* hydroxylated monoclinic ZrO2(-111), with 4.5 bridging OH per nm², surface Zr atom (bonded to 6 O, and to F of the adsorbate; 1.6 Å below the adsorbate-free surface's top heavy atom) beside intact adsorbed octafluorocyclobutane, coverage 0.75 per nm²: HSE06 ΔSCF on r2SCAN+rVV10 geometries (remark: its lab check passed, but had no case like this; less sure for a transition metal in a compound) Zr 3d5/2 chemical shift referenced to the substrate's own Zr 3d5/2 line -0.23 eV